Simulation summary

| compound | symmetry | system | functional | remark | result |
|---|---|---|---|---|---|
| NbC | Fm-3m | Au migration by the vacancy mechanism, on Nb's site, paired with a vacancy of Nb | DFT (r2SCAN) | not checked against measurements; an upper bound; activation energies built on it missed their lab check | migration energy for three-dimensional diffusion 3.37 eV |
| diffusion of the pair of substitutional Cl and a vacancy on Si sites along the (211) twin boundary in C11b MoSi2 | - | - | DFT (r2SCAN) | not checked against measurements | Em along [1-20] 2.67 eV; Em along [21-5] 2.67 eV; minimum migration barrier over directions, relative to the bulk value 1.15 eV |
| Si surface vacancy on WSi₂(112) (C11b, Si-terminated) | - | lowest-energy displacement pattern found for the top atoms in the termination's own unit cell | DFT (PBEsol) | the same calculation in r2SCAN missed its lab check on pure metals' adatoms; may depend on the cell's size; this form of the face wouldn't be stable in equilibrium | migration barrier parallel to [11-1] 1.01 eV; energy barrier to migration at right angles to [11-1] 0.25 eV |
| NbN | P-6m2 | Mn migration by the vacancy mechanism, on N's site, paired with a vacancy of N | optB86b-vdW on r2SCAN geometries | not checked against measurements; an upper bound; a lower path may be missing; activation energies built on it missed their lab check | in-plane migration barrier, (001) plane 3.20 eV; Em (3D), upper bound 4.98 eV; highest transition-state energy among the impurity hops, referenced to the ground-state impurity–vacancy complex 2.36 eV |
| TiSi (titanium monosilicide) | Pnma | Ni interstitial migration, cell edges ordered b < c < a | optB86b-vdW on r2SCAN geometries | not checked against measurements | Em along [010] 1.95 eV; migration energy for three-dimensional diffusion 2.17 eV; dissolution energy of Ni at the rate-limiting saddle point (reference: bulk nickel) 3.31 eV |
| ZrB₂ (zirconium diboride) | P6/mmm | Mn diffusion by exchange with a vacancy, occupying the Zr lattice site, associated with a missing Zr atom | DFT (r2SCAN) | not checked against measurements; activation energies built on it missed their lab check | in-plane migration barrier, (001) plane 4.93 eV; highest transition-state energy among the impurity hops, referenced to the ground-state impurity–vacancy complex 2.19 eV |
| TiAl₃ (titanium trialuminide) | I4/mmm | W diffusion by exchange with a vacancy, W substituting for Al together with an Al vacancy as the initial state, whose lowest-energy solute-vacancy complex places W on an Ti site | PBEsol on r2SCAN geometries | not checked against measurements; a lower, disordered structure isn't counted; an upper bound; activation energies built on it missed their lab check | in-plane migration barrier, (001) plane 1.40 eV; Em (3D), upper bound 2.05 eV; highest transition-state energy among the impurity hops, referenced to the ground-state impurity–vacancy complex 1.29 eV |
| AuAl₂ (purple plague) | Fm-3m | Fe diffusion by exchange with a vacancy, occupying the Al lattice site, associated with a missing Al atom | PBEsol on r2SCAN geometries | not checked against measurements; a lower path may be missing; activation energies built on it missed their lab check | migration energy for three-dimensional diffusion 1.11 eV; highest transition-state energy among the impurity hops, referenced to the ground-state impurity–vacancy complex 1.06 eV |
| Mo3Si | Pm-3n | La migration by the vacancy mechanism, on Mo's site, paired with a vacancy of Mo | PBEsol on r2SCAN geometries | not checked against measurements; activation energies built on it missed their lab check | Em along [010] 4.85 eV; Em (3D), upper bound 5.22 eV; highest transition-state energy among the impurity hops, referenced to the ground-state impurity–vacancy complex 4.85 eV |
| Ta2AlC | P63/mmc | Li migration by the vacancy mechanism, on Al's site, paired with a vacancy of Al | optB86b-vdW on r2SCAN geometries | not checked against measurements; activation energies built on it missed their lab check | in-plane migration barrier, (001) plane 0.81 eV; highest transition-state energy among the impurity hops, referenced to the ground-state impurity–vacancy complex 0.81 eV |
| Pd adatom on the Si-terminated PdSi(001) surface (MnP structure) | - | bulk-terminated, minimum-surface-energy termination | RPBE | the same calculation in r2SCAN missed its lab check on pure metals' adatoms; its lowest form is 2 × Si vacancy plus 2 × Si adatom plus Pd adatom; a lower path may exist; a lower form of the defect may exist; may depend on the cell's size; this ideal face wouldn't be stable in equilibrium | migration barrier parallel to [010] 1.28 eV; transition-state energy above the lowest-lying metastable state on the migration path along [010] 1.05 eV; relative saddle energy (path ∥ [010], unreconstructed defect taken as zero) 0.67 eV; energy barrier to migration at right angles to [010] 1.54 eV; migration energy perpendicular to [010] referenced to the lowest metastable state on the path 1.00 eV; transition-state energy relative to the unreconstructed defect for migration perpendicular to [010] 0.94 eV |
| WC | P-6m2 | In migration by the vacancy mechanism, on W's site, paired with a vacancy of W | PBEsol on r2SCAN geometries | not checked against measurements; activation energies built on it missed their lab check | in-plane migration barrier, (001) plane 4.28 eV; Em (3D), upper bound 4.28 eV; highest transition-state energy among the impurity hops, referenced to the ground-state impurity–vacancy complex 1.73 eV |
| Nb (niobium) | Im-3m | Ag interstitial migration | optB86b-vdW on r2SCAN geometries | not checked against measurements; activation energies built on it missed their lab check | migration energy for three-dimensional diffusion 0.19 eV |
| Ru₂Al₃ | I4/mmm | Rh diffusion by exchange with a vacancy, occupying the Ru lattice site, associated with a missing Ru atom | DFT (r2SCAN) | not checked against measurements; an upper bound; activation energies built on it missed their lab check | in-plane migration barrier, (001) plane 3.25 eV; Em (3D), upper bound 6.79 eV; highest transition-state energy among the impurity hops, referenced to the ground-state impurity–vacancy complex 3.02 eV |
| NiSi (nickel monosilicide) | Pnma | Ir diffusion by exchange with a vacancy, Ni sublattice, paired with V_Ni, lattice parameters b < a < c | optB86b-vdW on r2SCAN geometries | not checked against measurements; activation energies built on it missed their lab check | Em along [100] 2.79 eV; Em (3D), upper bound 2.92 eV; highest transition-state energy among the impurity hops, referenced to the ground-state impurity–vacancy complex 2.92 eV |
| anatase titanium dioxide | I4₁/amd | Au interstitial migration, path: the lowest for long-range travel, charge +1 | DFT (r2SCAN) | not checked against measurements | migration barrier 1.05 eV; migration volume (positive if pressure raises the barrier) 2.9 Å^3; rate of change of the diffusion barrier with equibiaxial tensile strain in the (001) plane -73 meV/%; min. dE_m/dε over orientations (uniaxial stress ∥ [100], tensile ε > 0) -168 meV/%; upper limit over orientations of the slope of hopping barrier versus tensile strain, uniaxial loading along [100] 109 meV/% |